Simulation summary

r2SCAN meta-GGA run on CoAl3O6 (space group R3, #146) finished: formation energy = -2.79 eV/atom
r2SCAN meta-GGA run on Y2Cu5Be2Al3 (space group P2/m, #10) finished: bulk modulus = 112 GPa